| crystal | space group | case | method | result | experiment |
|---|---|---|---|---|---|
| trigonal Ti3N | P-31c | - | DFT-r2SCAN | computed band gap 0.00 eV | - |
| triclinic Cu5AlO4 | P1 | - | DFT-r2SCAN | magnetic moment 0.00 μB/atom | - |
| CrVO4-type aluminum phosphate | - | - | DFT-r2SCAN | density 3.26 g/cm³; energy above competing phases 85 meV/atom; cohesive energy 5.83 eV/atom | AlPO4 (berlinite (α-quartz type), P3121): density = 2.618 g/cm³ (298 K, X-ray diffraction) |
| monoclinic Mg2FeO3 | P21/m | - | r²SCAN+U | volume 9.6 Å³/atom | - |
| Co2Si3 | P-3m1 | (0001) surface, no spin | DFT-r2SCAN | surface energy 1.66 J/m2 | - |
| rhombohedral Ga6Se | R-3m | - | DFT-r2SCAN | volume 23.7 Å³/atom | - |
| monoclinic zirconia | C2/m | - | DFT-r2SCAN | formation energy -3.65 eV/atom | ZrO2 (phase not stated): formation enthalpy = -1101.3 kJ/mol (298 K) |
| tetragonal Mn3CoAlGe | P4mm | - | DFT-r2SCAN | volume 13.8 Å³/atom | - |
| orthorhombic In2HfO5 | Pnma | - | DFT-r2SCAN | density 7.94 g/cm³; energy above competing phases 111 meV/atom; cohesive energy 5.64 eV/atom | - |
| hexagonal potassium arsenide | P63/mmc | - | r²SCAN+rVV10 | energy to give off solid As 1.87 eV per As atom | - |
| rhombohedral VSi(BO3)2 | R-3 | - | r²SCAN+U | computed band gap 3.62 eV | - |
| ZrOSe | R-3m | - | r²SCAN+rVV10 | density 5.73 g/cm³; energy above competing phases 55 meV/atom; cohesive energy 6.47 eV/atom | - |